compound & symmetry & theory & result \\
\hline
defect chalcopyrite cobalt thiogallate & - & r²SCAN & calculated band gap 1.60 eV \\
La2CuGa & #38 & r²SCAN & bulk modulus K 54 GPa \\